[r2SCAN] AgMg2WO6 (P2_1/c, No. 14): formation energy = -2.11 eV/atom
[r2SCAN] Ba20Ga5Rh7O44 (Pm, No. 6): formation energy = -2.27 eV/atom